First-principles data

With r²SCAN, we obtain for Hf$_2$TiIn (I4/mmm, #139) a bulk resistivity times mean free path along the axis where the product is largest of 53.3 ×10⁻¹⁶ Ω m².